- AgTe2 (Pa-3): r²SCAN formation energy -0.04 eV per atom
- Cr3CuF20Mn4 (P-1): r²SCAN+U formation energy -2.82 eV per atom
- KNaTeO3·3H2O (P31c): r²SCAN+rVV10 formation energy -1.33 eV per atom
- defect chalcopyrite mercury selenogallate (I-4): r²SCAN formation energy -0.61 eV per atom
- Cs2P2Pd (Cmcm): r²SCAN+rVV10 formation energy -0.67 eV per atom
- LiFeScS3 (Cmc21): r²SCAN+rVV10 formation energy -1.44 eV per atom
- Co2NiO6 (P-31m): r²SCAN formation energy -0.96 eV per atom
- CoMnPt (Imm2): r²SCAN formation energy -0.26 eV per atom
- Cs2F6KMo (Fm-3m): PBE formation energy -2.65 eV per atom
- ScIn4F7 (F-43m): r²SCAN+U formation energy -2.50 eV per atom
- H6NiO6Si (R3): r²SCAN+U+rVV10 formation energy -1.51 eV per atom
- AlPdZr (P-62c): r²SCAN formation energy -0.80 eV per atom
- Li4P2Sr (R-3m): r²SCAN+rVV10 formation energy -0.96 eV per atom
- Pu3Ru2In (P4/mmm): PBE formation energy -0.16 eV per atom
- CsCu3O2 (P-3m1): r²SCAN+rVV10 formation energy -0.81 eV per atom
- CdCsDySe3 (Cmcm): r²SCAN formation energy -1.61 eV per atom